Q: What does DFT-HSE06 give for Ba replacing Rb (BaRb) (next to 3 Bi and 6 K) in Rb₂K₄SbBi (P-6m2, #187) (1 in every 6 substituted) (remark: doubtful: it includes the strain energy of another functional's geometry)?
A: The substitution energy is -0.50 eV.

Task: estimate the DFT-r2SCAN result for P replacing S (PS) in GaCu₂AuS₄ (I-42m, #121) (1 in every 16 substituted).
Answer: density of states within about 0.4 eV of the Fermi level 0.553 states/eV per atom